| crystal | symmetry | case | theory | result |
|---|---|---|---|---|
| wurtzite CdS | P63mc | As on S's site | HSE06 | distance from the As atom to its nearest neighbour, S (charge +5) 2.29 Å; displacement of the As atom from the lattice site (charge +5) 2.11 Å; distance from the As atom to its nearest neighbour, S (charge +3) 2.30 Å; displacement of the As atom from the lattice site (charge +3) 2.19 Å; distance from the As atom to its nearest neighbour, S (charge +1) 2.36 Å; displacement of the As atom from the lattice site (charge +1) 0.71 Å |
| 1T-HfS2 | P-3m1 | As on Hf's site | r2SCAN+rVV10 | distance from the As atom to its nearest neighbour, S (charge -1) 2.51 Å; displacement of the As atom from the lattice site (charge -1) 0.01 Å |
| 3R-MoS2 | R3m | interstitial As | DD-RSH-CAM | distance from the As atom to its nearest neighbour, S (charge +3) 2.38 Å; distance from the As atom to its nearest neighbour, S (charge +2) 2.30 Å; distance from the As atom to its nearest neighbour, S (charge +1) 2.26 Å; distance from the As atom to its nearest neighbour, S (charge -1) 1.99 Å |